First-principles data

According to r2SCAN+U, CuFeLaO6 (space group P1) has a net magnetic moment of 0.00 μB per atom.

At the r2SCAN+U level, LaO8P2V (space group C2/m) shows a net magnetic moment of 0.00 μB per atom.

According to DFT-r2SCAN, Nb2MnSi3 (space group P63/mmc) has a net magnetic moment of 0.19 μB per atom.

At the r2SCAN+U+rVV10 level, Br6TiU (space group C2/m) shows a net magnetic moment of 0.00 μB per atom.

According to DFT-r2SCAN, LaMnN3 (space group C2/m) has a net magnetic moment of 0.00 μB per atom.

According to DFT-r2SCAN, VRuP (space group P-62m) has a net magnetic moment of 0.00 μB per atom.

At the DFT-r2SCAN level, FeRh3Pt2 (space group P4/mmm) shows a net magnetic moment of 0.20 μB per atom.

According to r2SCAN+rVV10, C10H7CuN7O (space group P-1) has a net magnetic moment of 0.00 μB per atom.

At the r2SCAN+U+rVV10 level, CoU2F10·8H2O (space group P21/c) shows a net magnetic moment of 0.08 μB per atom.

At the r2SCAN+rVV10 level, Ba6O2Sn (space group C2/m) shows a net magnetic moment of 0.19 μB per atom.

According to DFT-r2SCAN, Cr3GaC (space group Pm-3m) has a net magnetic moment of 1.48 μB per atom.

According to DFT-r2SCAN, Zr6IrSn (space group Pm-3) has a net magnetic moment of 0.06 μB per atom.

According to r2SCAN+rVV10, CsTl2OsCl8 (space group P2/m) has a net magnetic moment of 0.00 μB per atom.

According to DFT-r2SCAN, HfMnAs2 (space group P-3m1) has a net magnetic moment of 1.03 μB per atom.

At the DFT-r2SCAN level, Fe3Ga (space group Immm) shows a net magnetic moment of 1.91 μB per atom.

According to DFT-r2SCAN, Co2Al3 (space group I4/mmm) has a net magnetic moment of 0.00 μB per atom.